Calculated properties

compound  case  theory  ⟨d(Si–P)⟩ (defect Si, 3 neighbors, 64-site cell, 1 k-point) [Å]
ZB indium monophosphide  Si atom occupying an In lattice site adjacent to a vacant P site, Cs geometry, charge q = +1  PBEsol at r2SCAN's lattice  2.293